Simulation summary

Calculations on LaRuCoAs₂ [I4̄m2] (with the lattice vectors of SrRuCoAs₂) with r²SCAN yield a ρ0λ along c of 13.33 10⁻¹⁶ Ω m².
Calculations on MoRu₃Si₂ [P4/mmm] with GGA-PBEsol yield a ρ0λ along c of 29.54 10⁻¹⁶ Ω m².
With r²SCAN, we obtain for MgYCu₂Si₂ [P3̄m1] (with the lattice vectors of MgYPt₂Si₂) a ρ0λ along c of 11.70 10⁻¹⁶ Ω m².
Calculations on WMo5 [P-3m1] with r²SCAN yield a ρ0λ along c of 6.619 10⁻¹⁶ Ω m².
With GGA-PBEsol, we obtain for MgYSiGe2 [P3m1] (on the lattice of MgYGaGe2) a ρ0λ along c of 24.37 10⁻¹⁶ Ω m².
With GGA-PBEsol, we obtain for TiHf₄ [R3̄m] (with the lattice vectors of TiTa₄) a ρ0λ along c of 6.013 10⁻¹⁶ Ω m².
With GGA-PBEsol, we obtain for LaZnSi [I4̄m2] (with the lattice vectors of LaAuSi) (remark: doubtful) a ρ0λ along c of 19.16 10⁻¹⁶ Ω m².
Calculations on BaYZn2Ge2 [P-3m1] with GGA-PBEsol (remark: doubtful) yield a ρ0λ along c of 37.77 10⁻¹⁶ Ω m².
With r²SCAN, we obtain for Pd5In [P-62m] a ρ0λ along c of 15.08 10⁻¹⁶ Ω m².
With GGA-PBEsol, we obtain for La2Ni3Ga [P-6m2] a ρ0λ along c of 29.56 10⁻¹⁶ Ω m².
Calculations on LaCd₅ [P6/mmm] with r²SCAN yield a ρ0λ along c of 16.32 10⁻¹⁶ Ω m².
With r²SCAN, we obtain for La₂CuSi₃ [P6̄m2] a ρ0λ along c of 109.6 10⁻¹⁶ Ω m².